Computed values

* [Ca(NH2OH)(H2O)7]²⁺ in aqueous solution, square antiprismatic, singlet, ligand bound by 1 O on N, protonated at amine N; ligand, in any protonation state: hydroxylamine: B3LYP-D4/C-PCM with no outer waters O–H distance for the bond involving the most positive hydrogen atom 0.970 Å, vibrational zero-point energy 549.6 kJ/mol, CN(Ca) 8
* [Zn(H3SiO4)2(H2O)3] in aqueous solution, trigonal bipyramidal, singlet, ligand bound by 2 O, protonated at O ×6; ligand, in any protonation state: silicate: B3LYP-D4/C-PCM with no outer waters O–H distance for the bond involving the most positive hydrogen atom 0.971 Å, vibrational zero-point energy 446.1 kJ/mol, CN(Zn) 5